- ZrCuGeAs(100) (space group P4/nmm), 3.7 Å thick film: DFT-PBEsol vacuum work function 4.65 eV
- ScGe2(001) (space group Cmcm), 7.6 Å thick film: DFT (r2SCAN) vacuum work function 4.21 eV
- LaPtAuGa2(110) (space group P4/nmm), 4.4 Å thick film: hybrid DFT (HSE06) vacuum work function 3.34 eV
- V2Fe(10-10) (space group P-3m1), 14.0 Å thick film: hybrid DFT (HSE06) vacuum work function 3.99 eV
- W7Ag (space group Cmmm), (100) surface, 7.9 Å film: DFT-PBEsol vacuum work function 4.33 eV
- LuPd2Si(100) (space group Pnma), 3.6 Å thick film: hybrid DFT (HSE06) vacuum work function 4.01 eV
- Mg3AuZn2(110) (space group P4/mmm), 4.7 Å thick film: hybrid DFT (HSE06) (remark: doubtful: the cells may differ in a second way, such as a distortion that only some of them made, so their differences needn't come from the stated change) vacuum work function 3.80 eV
- CaRu2GeAs (space group I4mm), (100) surface, 6.3 Å film: r2SCAN+rVV10 vacuum work function 4.31 eV
- TiTaW2 (space group Imm2), (010) surface, 9.0 Å film: DFT-PBEsol vacuum work function 4.80 eV
- NbPtSi (space group Pnma), (001) surface, 3.7 Å film: DFT (r2SCAN) vacuum work function 4.21 eV
- As3Se4, Sb substituting for As (site 1 of 2) in a sheet, 1 in 12: DFT-PBEsol vacuum work function 4.53 eV
- NbMo3S8 (space group Cm), sheet, 1 layer: r2SCAN+D3(BJ) vacuum work function 6.05 eV